Computed values

With HSE06 ΔSCF on r²SCAN+rVV10 geometries, we obtain for a surface O atom (bonded to Si, and to Ge of the adsorbate; level with the adsorbate-free surface's top heavy atom; one of 2 alike) beside the adsorbed product of the step O-H* + O-GeCl3* → (O)2GeCl2* + HCl (earlier: GeCl4 binds at O-H and loses Cl as HCl) on a-SiO2 (4.1 OH/nm²) (adsorbed at a surface density of 0.69 × 10¹⁴ per cm²) (remark: its lab check passed, but had no case like this; one small patch, and a learned potential made the glass; the surface is metastable, as it has a lower form; the product may have lower forms) an E_B(O 1s) (adsorbate-free surface E_vac = 0, calibrated to one experimental line) of 538.10 eV and an O 1s chemical shift referenced to the substrate's own O 1s line of -0.07 eV.